DFT results

## bare Si(001) slab with the (2×1) reconstruction, band of the bend of SiH bonded to three Si (2 modes per cell) at the reacting site after the step SbH3(g) → SbH2* + H* (at the two atoms of one dimer (bare Si and bare Si)), cell covering 2.4 square nanometres
r2SCAN+rVV10 results
remark: the product may have lower forms
harmonic vibrational frequency of the band's lowest mode: 619 1/cm
harmonic wavenumber of the highest mode in the band: 625 1/cm